Calculated properties

We ran DD-RSH-CAM on a B-for-O substitution in anatase TiO₂ in #141 (remark: an unsure finite-size correction) and found that its (5+/4+) transition level above the valence band is 4.35 eV and its (5+/4+) transition level below the conduction band is 0.31 eV. We ran r2SCAN with HSE06 band edges on the Ni interstitial in ordered PbZr₀.₅Ti₀.₅O₃ in #160 (remark: a lower state may be missing; less sure for a partly filled d or f shell; the host's gap is unsure) and found that its (+/0) donor level above the valence band is 3.19 eV and its (+/0) donor level below the conduction band is 0.69 eV. We ran DD-RSH-CAM on the Si interstitial in ordered Hf₀.₅Zr₀.₅O₂ in #4 (ordered alloy) (remark: a lower state may be missing; this method missed its lab check) and found that its (4+/2+) transition level above the valence band is 4.86 eV, its (4+/2+) transition level below the conduction band is 1.88 eV, its (0/2-) transition level above the valence band is 5.52 eV, its (0/2-) transition level below the conduction band is 1.22 eV, its (2-/4-) transition level above the valence band is 5.79 eV and its (2-/4-) transition level below the conduction band is 0.95 eV. We ran rev-vdW-DF2 on C on Sn's site in free-standing monolayer 1T-SnS2 (remark: one charge is never the lowest in HSE06 (negative U); such values missed their lab check) and found that its (2+/+) double donor level above the valence band is 0.29 eV, its (2+/+) double donor level below the conduction band is 1.19 eV, its vacuum-referenced (+2/+1) charge transition level is -6.65 eV, its (+/0) donor level above the valence band is 0.27 eV, its (+/0) donor level below the conduction band is 1.21 eV and its vacuum-referenced (+1/0) charge transition level is -6.67 eV. We ran DD-RSH-CAM + a hydrogenic model with r2SCAN's band mass on an As-for-In substitution in wurtzite InN (remark: an unsure finite-size correction; this method missed its lab check) and found that its (2+/+) double donor level above the valence band is 0.66 eV, its (2+/+) double donor level below the conduction band is 0.02 eV, its (+/0) donor level above the valence band is 0.68 eV and its (+/0) donor level below the conduction band is 0.00 eV. When substitutional N on the Se site in freestanding GaSe monolayer is calculated with HSE06 (remark: the defect holds the carrier little better than the perfect sheet does; such values missed their lab check), the (+/0) donor level above the valence band is -0.14 eV, the (+/0) donor level below the conduction band is 2.99 eV and the vacuum-referenced (+1/0) charge transition level is -6.45 eV. We ran HSE06 on Mo on Ga's site in wurtzite GaN in P63mc (in its lowest form at each charge) (remark: not checked against measurements) and found that its (3+/2+) triple donor level above the valence band is 0.83 eV, its pressure coefficient of the energy separation from the VBM up to the (+3/+2) level is -16 meV/GPa and its d[EC − ε(+3/+2)]/dP is 54 meV/GPa. We ran r2SCAN+rVV10 with HSE06 band edges on the W interstitial in zinc-blende InAs (remark: a lower state may be missing; spin-orbit coupling matters here, and is left out; less sure for a partly filled d or f shell; this method missed its lab check) and found that its (3+/2+) triple donor level above the valence band is 0.38 eV and its (3+/2+) triple donor level below the conduction band is 0.04 eV. When h-BN (monolayer, free-standing), defect: SH_N is calculated with dielectric-dependent range-separated hybrid r2SCAN (remark: such values missed their lab check), the (+/0) donor level above the valence band is 0.78 eV, the vacuum-referenced (+1/0) charge transition level is -7.06 eV, the (0/-) acceptor level above the valence band is 7.27 eV and the vacuum-referenced (0/-1) charge transition level is -0.58 eV. When an interstitial atom of Se sitting inside the free-standing Janus 2H-MoSSe monolayer is calculated with r2SCAN+rVV10 (remark: the same atoms are lower as another defect; such values missed their lab check), the (2+/+) double donor level above the valence band is -0.25 eV, the (2+/+) double donor level below the conduction band is 1.92 eV, the vacuum-referenced (+2/+1) charge transition level is -6.13 eV, the (+/0) donor level above the valence band is 0.40 eV, the (+/0) donor level below the conduction band is 1.26 eV and the vacuum-referenced (+1/0) charge transition level is -5.48 eV. We ran r2SCAN on a Si self-interstitial in 4H-SiC in #186 (energetically preferred configuration in each charge state) (remark: one charge would lose its carrier to a band; not checked against measurements) and found that its (0/2-) transition level above the valence band is 2.72 eV, its pressure coefficient of the energy separation from the VBM up to the (0/-2) level is 19 meV/GPa and its d[EC − ε(0/-2)]/dP is -16 meV/GPa. When interstitial O inside the layer in free-standing monolayer BiOCl is calculated with rev-vdW-DF2 (remark: the same atoms are lower as another defect; one charge is never the lowest in HSE06 (negative U); such values missed their lab check), the (2+/+) double donor level above the valence band is 0.06 eV, the (2+/+) double donor level below the conduction band is 2.69 eV, the vacuum-referenced (+2/+1) charge transition level is -7.60 eV, the (+/0) donor level above the valence band is 0.29 eV, the (+/0) donor level below the conduction band is 2.46 eV and the vacuum-referenced (+1/0) charge transition level is -7.37 eV. When a Tc-for-Ga substitution in β-Ga₂O₃ in #12 (Ga sublattice position coordinated by 6 O atoms, mean separation 2.00 Å, total spin magnetization 2 μB (charge state +2), 3 μB (charge state +1)) is calculated with HSE06, the (2+/+) double donor level above the valence band is 0.86 eV and the (2+/+) double donor level below the conduction band is 3.34 eV. When an adatom of Zr on free-standing monolayer 2H-MoS2 is calculated with HSE06 (remark: the same atoms are lower as another defect; such values missed their lab check), the (+/0) donor level above the valence band is 1.44 eV, the (+/0) donor level below the conduction band is 0.78 eV, the vacuum-referenced (+1/0) charge transition level is -4.93 eV, the (0/-) acceptor level above the valence band is 2.37 eV, the (0/-) acceptor level below the conduction band is -0.15 eV and the vacuum-referenced (0/-1) charge transition level is -4.00 eV. We ran DD-r2SCAN on the Zn-As pair (Zn_Si–As_Si) in c-Si (energetically preferred configuration in each charge state) (remark: the spin is unsure) and found that its (+/0) donor level above the valence band is 0.02 eV, its pressure coefficient of the energy separation from the VBM up to the (+1/0) level is -5 meV/GPa and its d[EC − ε(+1/0)]/dP is -12 meV/GPa. When Mn_Mo in free-standing monolayer 2H-MoTe₂ is calculated with HSE06 (remark: such values missed their lab check), the (+/0) donor level above the valence band is 0.41 eV, the (+/0) donor level below the conduction band is 1.16 eV, the vacuum-referenced (+1/0) charge transition level is -4.81 eV, the (0/-) acceptor level above the valence band is 0.94 eV, the (0/-) acceptor level below the conduction band is 0.63 eV and the vacuum-referenced (0/-1) charge transition level is -4.27 eV. We ran HSE06 on Pt on Si's site in zinc-blende SiGe in F-43m (an ordered alloy, in its lowest form at each charge) (remark: the same atoms are lower as another defect; the spin is unsure; not checked against measurements) and found that its (+/0) donor level above the valence band is 0.26 eV, its pressure coefficient of the energy separation from the VBM up to the (+1/0) level is -5 meV/GPa and its d[EC − ε(+1/0)]/dP is -12 meV/GPa. When a P-for-Hf substitution in monoclinic HfO₂ in #14 (total magnetic moment 0 μB for q = +1 and 1 μB for q = 0, metastable configuration at q = +1) is calculated with HSE06 (remark: one charge is never the lowest (negative U)), the (+/0) donor level above the valence band is 3.23 eV and the (+/0) donor level below the conduction band is 2.49 eV. We ran HSE06 on the Mo interstitial in cubic ZnSe (remark: a lower state may be missing; less sure for a partly filled d or f shell; the host's gap may be too narrow; this method missed its lab check) and found that its (3+/2+) triple donor level above the valence band is 0.57 eV, its (3+/2+) triple donor level below the conduction band is 1.85 eV, its (2+/+) double donor level above the valence band is 1.36 eV, its (2+/+) double donor level below the conduction band is 1.06 eV, its (+/0) donor level above the valence band is 2.17 eV and its (+/0) donor level below the conduction band is 0.25 eV. We ran dielectric-dependent range-separated hybrid r2SCAN on V_Sn in free-standing monolayer SnS (puckered) (remark: one charge is never the lowest in HSE06 (negative U); such values missed their lab check) and found that its (+/0) donor level above the valence band is 0.53 eV, its (+/0) donor level below the conduction band is 2.56 eV, its vacuum-referenced (+1/0) charge transition level is -5.14 eV, its (0/-) acceptor level above the valence band is 1.69 eV, its (0/-) acceptor level below the conduction band is 1.40 eV and its vacuum-referenced (0/-1) charge transition level is -3.99 eV. When a Sc-for-La substitution in hexagonal La₂O₃ (energetically preferred configuration in each charge state) is calculated with HSE06 (remark: not checked against measurements), the (0/-) acceptor level above the valence band is 4.92 eV, the pressure coefficient of the energy separation from the VBM up to the (0/-1) level is 14 meV/GPa and the d[EC − ε(0/-1)]/dP is -9 meV/GPa. We ran DD-RSH-CAM on interstitial H in AlSb in F-43m (remark: spin-orbit coupling matters here, and is left out; this method missed its lab check) and found that its (+/-) transition level above the valence band is 0.67 eV and its (+/-) transition level below the conduction band is 1.12 eV. When an As-for-Be substitution in wurtzite BeO in #186 is calculated with G0W0@r2SCAN + r2SCAN relaxation energies (remark: the host's gap may be too narrow; not converged with the cell's size; not checked against measurements), the (+/0) donor level above the valence band is 6.09 eV and the (0/-) acceptor level above the valence band is 6.85 eV. When N on O's site in amorphous In-Ga-Zn oxide (In:Ga:Zn = 3:2:1) (at an O site originally bonded to Ga at 1.88 Å, Zn at 1.98 Å, In at 2.36 Å, In at 2.58 Å) is calculated with HSE06 (remark: a learned potential made the glass; not checked against measurements, and a related check on crystals missed; one site in one model), the (+/-) transition level above the valence band is 1.45 eV.